Simulation summary

FeBaN3 in Pmc21, no. 26 by DFT-r2SCAN => formation energy -0.4 eV per atom
Pb2BaO2Te in P21/m, no. 11 by r²SCAN+rVV10 => gap slope with pressure -68.7 meV/GPa, calculated gap slope with log volume 1.94 eV, hydrostatic bulk modulus 28.2 GPa
V2MgO4 in Pbcm, no. 57 by r²SCAN+U => formation energy -2.6 eV per atom
CsRb2Bi2Cl9 in P-3m1 by DFT-HSE06 => calculated band gap 3.8 eV
Mo5Ta3 in Im-3m, no. 229 by DFT-r2SCAN => shear modulus 101 GPa, Young's modulus 268 GPa, Poisson ratio 0.32, density 13 g/cm³, hydrostatic bulk modulus 252 GPa, universal anisotropy index 0.40
Ga4Pt3Sr2Ge in P-4m2, no. 115 by DFT-r2SCAN => states at the Fermi level 0.47 per eV per atom
Au2YLaGe2 in P3m1, no. 156 by DFT-r2SCAN => states at the Fermi level per eV per atom of its element (La 5d) 0.28, states at the Fermi level per eV per atom of its element (La 4f) 0.036, states at the Fermi level per eV per atom of its element (Y 4d) 0.31, states at the Fermi level per eV per atom of its element (Au 5d) 0.022, states at the Fermi level per eV per atom of its element (Ge 4s) 0.005, states at the Fermi level per eV per atom of its element (Ge 4p) 0.067
LiYAuAl in F-43m by DFT-r2SCAN => electron density of states mass 1.8 m_e, effective density of conduction states at 300 K 6.3e+19 per cm³, distance to the next conduction band 2.08 eV, hole mass 0.34 m_e, hole density of states mass 1.9 m_e, effective density of valence states at 300 K 6.4e+19 per cm³